Calculated properties

Q: What does PET-MAD-S 1.6 (machine-learned potential) give for a (112̄0)-oriented surface of PbSnSSe in R3m, No. 160 (d_slab = 4.2 Å)?
A: The surface energy is 0.2 J/m2.

Task: estimate the DFT (PBE) result for the (11-20) surface of MgCd3S2Te2 in R3m (8.7 Å film) (remark: doubtful: it includes the strain energy of another functional's geometry).
Answer: surface energy 0.2 J/m2

Task: estimate the DFT (PBEsol) result for a (100)-oriented surface of Cu₂TlTe₂ in I4/mmm, No. 139 (d_slab = 5.9 Å).
Answer: surface energy 0.4 J/m2

Task: estimate the DFT (PBEsol) result for a (100)-oriented surface of ZrNiSi₂ in Pmn2₁, No. 31 (d_slab = 3.9 Å).
Answer: surface energy 1.7 J/m2

Task: estimate the DFT (PBE) result for a (112̄0)-oriented surface of Ni₂SbTe₂ in P6₃/mmc, No. 194 (d_slab = 7.8 Å).
Answer: surface energy 0.7 J/m2

Task: estimate the DFT (r2SCAN) result for a (001)-oriented surface of HfGa2-type TiAl₂ (d_slab = 6.0 Å) (remark: doubtful: it includes the strain energy of another functional's geometry).
Answer: surface energy 1.7 J/m2

Q: What does DFT (r2SCAN) give for a (100)-oriented surface of ordered Ta₀.₅Nb₁.₅VC₃ in C2/m, No. 12 (d_slab = 9.2 Å)?
A: The surface energy is 3.1 J/m2.

Task: estimate the PET-OMat-S (machine-learned potential) result for a (110)-oriented surface of TaCoSb in F4̄3m, No. 216 (d_slab = 10.5 Å).
Answer: surface energy 0.9 J/m2

Task: estimate the DFT (LDA) result for the (11-20) surface of Cd2SSe in P3m1 (6.3 Å film).
Answer: surface energy 0.5 J/m2

Task: estimate the DFT (LDA) result for a (110)-oriented surface of LiSc₂Pt in Fm3̄m, No. 225 (d_slab = 9.2 Å) (remark: doubtful: it includes the strain energy of another functional's geometry).
Answer: surface energy 1.4 J/m2

Q: What does DFT (PBE) give for a (111)-oriented surface of Al₃Ni in Pm3̄m, No. 221 (d_slab = 13.3 Å)?
A: The surface energy is 0.6 J/m2.

Q: What does DFT (PBEsol) give for the (110) surface of rock-salt PbSe in Fm-3m (10.8 Å film)?
A: The surface energy is 0.5 J/m2.

Q: What does r2SCAN+SOC give for a (001)-oriented surface of PtSn4-type IrSn₄ (d_slab = 9.5 Å) (remark: doubtful: it includes the strain energy of another functional's geometry)?
A: The surface energy is 1.0 J/m2.

Task: estimate the DFT (r2SCAN) result for the (110) surface of rock-salt NaBr in Fm-3m (12.6 Å film) (remark: doubtful: it includes the strain energy of another functional's geometry).
Answer: surface energy 0.3 J/m2
Experiment gives NaBr (Fm-3m) a surface energy of 0.178 J/m² ((001) face, extrapolated to 0 K, cleavage or contact angle).

Task: estimate the CHGNet 0.3.0 (machine-learned potential) result for a (010)-oriented surface of monoclinic zirconium oxide in P2₁/c, No. 14 (d_slab = 7.9 Å).
Answer: surface energy 1.6 J/m2
As measured, ZrO2 (monoclinic, P21/c) has a mean surface energy of 1.9 J/m² (surface enthalpy, derived from experimental data).

Task: estimate the MACE-MPA-0 (machine-learned potential) result for the (100) surface of In5As4Sb in I-4m2 (4.4 Å film).
Answer: surface energy 0.4 J/m2

Q: What does DFT (LDA) give for a (110)-oriented surface of ordered Sc₀.₅Al₀.₅N in P4/mmm, No. 123 (d_slab = 6.4 Å)?
A: The surface energy is 1.3 J/m2.

Task: estimate the DFT (r2SCAN) result for the (11-20) surface of Hf2TiCN2 in P3m1 (6.3 Å film).
Answer: surface energy 3.3 J/m2

Task: estimate the PET-MAD-S 1.6 (machine-learned potential) result for a (001)-oriented surface of NaCl-type rubidium bromide (d_slab = 10.2 Å).
Answer: surface energy 0.1 J/m2

Task: estimate the DFT (PBEsol) result for the (100) surface of Rb4PCl in Pmn21 (5.3 Å film).
Answer: surface energy 0.1 J/m2

Q: What does revPBE give for a (010)-oriented surface of RhPbBi in Ima2, No. 46 (d_slab = 13.4 Å) (remark: doubtful: it includes the strain energy of another functional's geometry)?
A: The surface energy is 0.3 J/m2.

Q: What does LDA (VWN) give for a (001)-oriented surface of rock salt scandium mononitride (d_slab = 6.8 Å) (remark: doubtful: it includes the strain energy of another functional's geometry)?
A: The surface energy is 1.6 J/m2.

Task: estimate the DFT (PBEsol) result for the (001) surface of Ni2Cu3 in Immm (19.0 Å film) (remark: doubtful: it includes the strain energy of another functional's geometry).
Answer: surface energy 3.1 J/m2

Task: estimate the SevenNet-0 (machine-learned potential) result for the (001) surface of Hf2NbN3 in Immm (19.0 Å film).
Answer: surface energy 2.3 J/m2